the reaction W(C6H6)* → W(cyclo[CCHCHCHCHCH])* + H* on W(110) was studied in optB88-vdW//rev-vdW-DF2 (remark: this method puts whole depositions too far uphill; an adsorbate's ring lies on the surface, and has nearly left its metal), where its reaction energy (each species adsorbed separately) equals -0.53 eV. the step in which adsorbed Al(CH$_3$)$_2$Cl$_2$ and adsorbed TiCl$_3$ react to give adsorbed Ti(CH$_3$)Cl$_3$ and adsorbed Al(CH$_3$)Cl$_2$ on Al-terminated Al$_3$Ti(110) was studied in harmonic transition-state theory on rev-vdW-DF2 (remark: this method missed its lab check on barriers; the barrier may be too low, as DFT didn't follow the whole path; only an estimate, as no saddle converged), where its log10 of the forward rate constant in s⁻¹ (200 °C, per site at unit coverages) equals 4.3, its log10 of the forward rate constant in s⁻¹ (300 °C, per site at unit coverages) equals 5.5, its log10 of the forward rate constant in s⁻¹ (400 °C, per site at unit coverages) equals 6.4 and its log10 of the backward rate constant in s⁻¹ (300 °C, per site at unit coverages) equals 0.9. A Cl atom (bonded to W; accepting an H bond from O) of intact adsorbed WOCl4 on hydroxyl-covered (0001) face of alpha-Al$_2$O$_3$ bearing 15.3 bridged OH groups per square nanometre (surface concentration Γ = 0.73 nm⁻²) was studied in r2SCAN on r2SCAN+rVV10 geometries (remark: a bond of the surface opens), where its Bader charge of Cl (ground state) equals -0.64 e, its Bader charge of Cl (with the core hole, counting its charge) equals 0.04 e and its adsorbate's gain of Bader electrons with the core hole (which overstates the charge transfer) equals 0.15. Within PBEsol, an ordered alloy with W on 1 of 16 Mo sites in Mo (Im$\bar{3}$m, No. 229) (Mo$_{15}$W cell in Pm-3m, no net charge, uniaxial-stress tension in [100], other stress components zero) is found to have a true tensile stress (at 12.5% tensile strain) of 30.1 GPa, a true tensile stress (at 13.8% tensile strain) of 29.4 GPa and a true tensile stress (at 15% tensile strain) of 28.0 GPa.